Crystal, Symmetry, Functional, a-axis length [Å], Lattice constant c [Å]
Cs2SnCl2At2, I4/mmm, hybrid DFT (HSE06), 5.677, 19.64